Formula & Symmetry & System & Method & Remark & Result & observed \\
\hline
monoclinic ScAlO$_{3}$ & C2/m, No. 12 & (001)-oriented surface, 12.8 Å thin film & LDA & - & computed electronic band gap 3.75 eV & - \\
ScGaN2 & P3m1 & (11-20) surface, 10.1 Å film & PW91 & - & ionization potential (IP) 4.43 eV & - \\
ZnTe & I-4m2 & neutral Te-on-Zn antisite, under -1.2% of biaxial strain in the (001) plane, 32-atom cell, Zn-rich & PBE & - & ΔE$_{f}$ 3.58 eV & - \\
orthorhombic FeS$_{2}$ & - & neutral hydrogen interstitial defect, Fe-rich environment, 48 atoms per supercell & PET-OMat-S (machine-learned potential) & - & ΔE$_{f}$ 1.36 eV & - \\
1T-SnSe$_{2}$ & P$\bar{3}$m1, No. 164 & two-dimensional crystal, thickness of 5 layers & PET-MAD-S 1.6+D3(BJ) (machine-learned potential) & - & cleavage energy 0.31 J/m² & - \\
trigonal Ge$_{2}$Al$_{2}$Se$_{5}$ & P$\bar{3}$m1, No. 164 & - & r2SCAN & doubtful & density of states N(E) averaged over approximately E$_{F}$ ± 0.2 eV 0.020 states/eV per atom & - \\
monoclinic ordered WSe$_{1.5}$S$_{0.5}$ & Cm, No. 8 & two-dimensional crystal, thickness of 2 layers & PBE+D3(BJ) & doubtful & electron affinity 3.47 eV & - \\
c-BN & - & (110)-oriented surface, 10.3 Å thin film & PBE & - & electron affinity 4.15 eV & BN (cubic, F-43m): electron affinity -0.3 eV \\
HfZrO4 & - & (010) film, about 7 Å thick ({100} on the underlying tetragonal axes) & PBE & - & computed electronic band gap 3.54 eV & - \\
CuBiOTe & P4/nmm & (100) surface, 4.0 Å film & PBE+D3 & - & work function Φ 3.77 eV & - \\
monoclinic ordered NbWS$_{3.5}$Se$_{0.5}$ & Pm, No. 6 & neutral sulfur monovacancy (site 2 of 7), 24-atom supercell & PBE+D3(BJ) & - & density of states N(E) averaged over approximately E$_{F}$ ± 0.4 eV 0.426 states/eV per atom & - \\
Rh & Fm-3m & (111) surface, 4.4 Å film & PET-OMAD-S (machine-learned potential) & - & surface formation energy 2.11 J/m² & - \\